First-principles data

| Crystal | Space group | Case | Functional | Remark | Result |
|---|---|---|---|---|---|
| Li4NF | No. 166 | - | LAK | - | atomic volume 9.9 A^3/atom |
| Hg2Zn3STe4 | No. 160 | in the unit cell of Cd2Zn3STe4 | PET-OMAD-S+D3(BJ) (machine-learned potential) | - | lowest zone-center optical phonon frequency (negative if imaginary) 15.79 1/cm |
| zincblende aluminum antimonide | - | +1.6% (110) biaxial strain | r²SCAN | - | strain energy per atom 5.463 meV/atom; mean in-plane stress (negative in compression) 1.818 GPa |
| Mo3Ru | No. 71 | in the unit cell of Nb3Ru | r²SCAN | - | mean nearest-neighbour (NN) spacing 2.735 angstrom; avg. NN distance at the Mo site (8 neighbors) 2.782 angstrom |
| MgZn5CdO7 | Cm | - | GW (G0W0@r2SCAN) | - | theoretical energy band gap 2.27 eV |
| ordered Sc0.5In0.5N | No. 129 | - | r2SCAN+D3(BJ) | doubtful | ε∞ (isotropic average) 8.479; long-wavelength index of refraction (isotropic average) 2.912 |
| Ba3Lu4O9 | No. 148 | - | GGA-PBEsol | without LO-TO splitting | highest optical phonon frequency at Γ 690 1/cm |
| Ti2RhPtSi2 | No. 187 | in the unit cell of Ti2RhPtGa2 | r²SCAN | without LO-TO splitting | highest optical phonon frequency at Γ 301 1/cm |
| monoclinic aluminium niobate | - | - | PET-MAD-S 1.6 (machine-learned potential) | - | atomic volume 11.8 A^3/atom |
| Cd3S2Se | C2/c | - | PET-OMat-S (machine-learned potential) | - | atomic volume 21.8 A^3/atom |
| Ba2CdH6 | No. 164 | - | GGA-PBEsol | - | lowest zone-center optical phonon frequency (negative if imaginary) 82.83 1/cm |
| boron monoselenide (BSe) | No. 166 | - | PBEsol+D3 | - | lowest zone-center optical phonon frequency (negative if imaginary) 128.2 1/cm |
| In3Ga2AsSb4 | No. 160 | ε_[0001] = -2.25%, uniaxial | GGA-PBEsol | - | strain energy per atom 3.876 meV/atom; stress along the uniaxial loading direction (positive for tension) -1.778 GPa |
| LaGa3Al4 | No. 123 | - | LDA | - | atomic volume 19.3 A^3/atom |
| Rb2HgGeSe4 | No. 82 | - | GGA-PBEsol | doubtful: the cell is unstable against strain in DFT | c11 40.78 GPa; c12 27.69 GPa; c13 15.24 GPa; c33 21.59 GPa; c44 7.87 GPa |
| Hg3PbS4 | No. 215 | - | GGA-PBEsol | - | atomic volume 27.5 A^3/atom |